Computed values

compound, symmetry, case, method, remark, result
clean Cu(110), -, "gain peak (mostly the symmetric C-H stretch of CH3 bonded to N) in the infrared difference spectrum (after less before, reacting groups only, field normal to the surface, 20 cm-1 line width) of the step SiMe3(NMe2) → SiMe3* + NMe2*, 1.1 nm² cell", r²SCAN+rVV10, such values missed their lab check in r2SCAN+rVV10; the product may have lower forms, harmonic frequency ω 2932 cm⁻¹
(101)-oriented alpha-cristobalite SiO2 with 4.9 Q3 Si-OH surface sites per nm², -, "band of the bend of OH bonded to Si (the lower in wavenumber of 2 such; one mode per cell) at the reacting site after the step O-HfI3* + H2S → O-HfI2(SH)* + HI (earlier: HfI4 binds at O-H and loses I as HI), 1.6 nm² cell", r²SCAN+rVV10, such values missed their lab check in r2SCAN+rVV10; the product may have lower forms, harmonic frequency ω 866 cm⁻¹
amorphous InGaZnO4 with 6.9 OH per nm², -, "band of the In-O stretch of OH bonded to Al and In (mixed with the bend of OH bonded to Al and In; the lower in wavenumber of 2 such; one mode per cell) at the reacting site before the step O-H* + O-AlMe2* → (O)2AlMe* + CH4 (earlier: AlMe3 monomer binds at O-H and loses Me as CH4), 1.2 nm² cell", DFT (PBEsol), "such values missed their lab check in r2SCAN+rVV10; one small patch, and a learned potential made the glass; less sure, as it couples to atoms that were held", harmonic frequency ω 356 cm⁻¹
β-Si3N4(0001) with 6.0 NH2 and 6.0 NH per nm², -, "band of the rock of CH3 bonded to N (the 2nd highest in wavenumber of 3 such; one mode per cell) at the reacting site after the step N-Hf(NH2)(NMe2)2* + NH3 → N-Hf(NH2)2(NMe2)* + HNMe2 (earlier: Hf(NMe2)4 binds at N-H and loses NMe2 as HNMe2, then NH3 replaces the grafted group's NMe2 with NH2, releasing HNMe2), 1.5 nm² cell", r²SCAN+rVV10, such values missed their lab check in r2SCAN+rVV10; the product may have lower forms, harmonic frequency ω 1147 cm⁻¹; harmonic band position after H → D exchange 922 cm⁻¹
clean Ru(0001), -, "band of the umbrella of CH3 bonded to N (one mode per cell) at the reacting site after the step NMe2* → NMe* + CH3* (earlier: NMe2 is adsorbed alone), 1.0 nm² cell", rev-vdW-DF2, such values missed their lab check in r2SCAN+rVV10; the product may have lower forms, harmonic frequency ω 1367 cm⁻¹
wurtzite GaN, P63mc, "defect pair of a magnesium-for-gallium substitution and a germanium-for-gallium substitution, charge 0, C1 symmetry, local vibrational mode: the 3rd highest of 4, in a phonon gap", RPBE at r²SCAN's lattice, "its lab check passed, but had no case like this", harmonic frequency ω 362 cm⁻¹
CaF2, Fm-3m, "vacancy of Ca next to interstitial H, charge -1, C2v symmetry, local vibrational mode: the highest of 4, a bend or wag of H across its bonds to F and F", DFT (r2SCAN), -, "harmonic frequency ω 1421 cm⁻¹; ω_harm (72-site cell, 1 k-point) 1414 cm⁻¹; harmonic vibrational frequency of the deuterated defect (H → D) 1025 cm⁻¹"
C-type Y2O3, -, "defect pair of interstitial oxygen and a zirconium-for-yttrium substitution, charge -1, C1 symmetry, local vibrational mode: the highest of 3, mainly a stretch of Zr-O", RPBE at r²SCAN's lattice, "its lab check passed, but had no case like this", harmonic frequency ω 665 cm⁻¹
bare (110) surface of GaAs, -, "band of the torsion of CH3 bonded to N (one mode per cell) at the reacting site after the step SiMe3(NMe2) → SiMe3* + NMe2*, 1.4 nm² cell", r²SCAN+rVV10, the product may have lower forms, harmonic frequency ω 323 cm⁻¹; harmonic band position after H → D exchange 241 cm⁻¹
α-quartz GeO2, P3121, "F on O's site next to Si on Ge's site, charge +1, C1 symmetry, local vibrational mode: the 5th highest of 9, in a phonon gap", DFT (r2SCAN), "its lab check passed, but had no case like this", harmonic frequency ω 661 cm⁻¹; ω_harm (defect ²⁸Si → ³⁰Si) 654 cm⁻¹
clean Mo(110), -, "band of the rock of CH3 bonded to Si (mixed with the rock of CH3 bonded to Mo and Si; the lower in wavenumber of 2 such; one mode per cell) at the reacting site after the step SiHMe3 → SiMe3* + H*, 1.1 nm² cell", r²SCAN+rVV10, such values missed their lab check in r2SCAN+rVV10; the product may have lower forms, harmonic frequency ω 729 cm⁻¹; harmonic band position after H → D exchange 536 cm⁻¹
clean Rh(111), -, "band of the antisymmetric C-H stretch of CH3 bonded to Si (6 modes per cell) at the reacting site after the step SiMe3(NMe2) → SiMe3* + NMe2*, 1.0 nm² cell", rev-vdW-DF2, such values missed their lab check in r2SCAN+rVV10; the product may have lower forms, intensity-weighted average harmonic wavenumber 2982 cm⁻¹
hydroxylated (0001) surface of α-Al2O3 at a bridging OH coverage of 15.3 nm⁻², -, "band of the symmetric Si-C stretch of CH3 bonded to Si (one mode per cell) at the reacting site after the step O-H* + SiMe2(NMe2)2 → O-SiMe2(NMe2)* + HNMe2, 1.4 nm² cell", r²SCAN+rVV10, such values missed their lab check in r2SCAN+rVV10; the product may have lower forms, harmonic frequency ω 682 cm⁻¹; harmonic band position after H → D exchange 603 cm⁻¹
hydroxylated (-111) surface of monoclinic HfO2 with 2.3 terminal OH/nm² and 2.3 bridging OH/nm², -, "band of the torsion of OH bonded to Hf (one mode per cell) at the reacting site before the step O-H* + Ru(EtCp)(dmpd) → O-Ru(EtCp)* + Hdmpd (dmpd = 2,4-dimethylpentadienyl), 1.3 nm² cell", rev-vdW-DF2, such values missed their lab check in r2SCAN+rVV10, harmonic frequency ω 528 cm⁻¹
A-type La2O3, -, "defect pair of a zirconium-for-lanthanum substitution and a nitrogen-for-oxygen substitution, charge +3, at a 4-fold site of O, C1 symmetry, local vibrational mode: the only one found about its light atoms, mainly a stretch of O-N", PBEsol at r²SCAN's lattice, "its lab check passed, but had no case like this", harmonic frequency ω 1090 cm⁻¹
4H-SiC, P63mc, "B on Si's site next to B on Si's site, 4H polytype, charge 0, C1 symmetry, local vibrational mode: the 2nd highest of 4, mostly of atoms other than the defect's B and B, in a phonon gap", PBEsol at r²SCAN's lattice, "its lab check passed, but had no case like this", harmonic frequency ω 710 cm⁻¹
Si(001)-(2×1) surface terminated with hydrogen except at the reaction site, -, "band of the Si-B stretch of BH2 bonded to Ge and Si (one mode per cell) at the reacting site after the step BH3(g) → BH2* + H* (at the two atoms of one dimer (bare Si and bare Ge)), 2.4 nm² cell", r²SCAN+rVV10, "other bonds also changed, which the equation doesn't show; the product may have lower forms", harmonic frequency ω 487 cm⁻¹; harmonic band position after H → D exchange 463 cm⁻¹
MgO, Fm-3m, "defect pair of a hydrogen interstitial defect and a titanium-for-magnesium substitution, charge 0, C3v symmetry, local vibrational mode: the highest of 2, mainly a stretch of Ti-H", PBEsol at r²SCAN's lattice, -, harmonic frequency ω 2013 cm⁻¹